DFT-r2SCAN run on TiNi₂Pt (space group P4/mmm, #123) finished: V/N = 12.7 Å³ per atom
DFT-r2SCAN run on Hf₃SnO₈ (space group P2, #3) finished: V/N = 12.2 Å³ per atom